First-principles data

rev-vdW-DF2 gives SiH2I2 adsorbed on the Si-terminated TaSi2(10-12) surface pre-covered by 7.9 Br nm⁻² (cell cross-section 1.53 nm^2) (remark: the surface itself rearranges; an adsorbed state may be short-lived; it may split as it lands; the layer has a lower arrangement that the search missed; may include a further rebuilding of the surface) a length of the longest I-Si bond within the adsorbed species of 2.46 Å and a Si–H bond distance in the adsorbate of 1.49 Å.